First-principles data

1. 2H-Ag: r²SCAN K0 104 GPa; vs expt.: Ag (Fm-3m): bulk modulus 100 GPa (approximate value)
2. Sr2MnFeO6 [P4/mmm]: PBEsol K0 168 GPa